According to r²SCAN+rVV10, lanthanum palladium antimonide (La$_{6}$PdSb$_{2}$) in P$\bar{6}$2m, #189 has a magnetic moment of 0.09 μB/atom.